Simulation summary

We ran PBEsol on AuSbTe (space group C2/c, #15) and found that its formation energy is -0.1 eV per atom.
When RbAlF4 (space group P4/mmm) is calculated with BEEF-vdW, the formation energy is -3.5 eV per atom.
We ran r2SCAN+rVV10 on Cs2Pb2BrCl5 (space group Cm, #8) and found that its formation energy is -1.8 eV per atom.
We ran OFR2 on PdNiIn2 (space group Fm-3m, #225) and found that its formation energy is -0.3 eV per atom.
We ran TM on Ta2WMoP4 (space group Pmm2, #25) and found that its formation energy is -0.8 eV per atom.
When In2Mg (space group I4/mcm) is calculated with SevenNet-l3i5 (machine-learned potential), the formation energy is 0.0 eV per atom.
When MgCdZn4O6 (space group Pmm2, #25) is calculated with r2SCAN, the formation energy is -1.7 eV per atom.
When HgInAt4 (space group I-4, #82) is calculated with PET-MAD-S 1.6 (machine-learned potential) (remark: doubtful: it relaxed to a cell whose proportions differ from the given one's by over 8%), the formation energy is -0.4 eV per atom.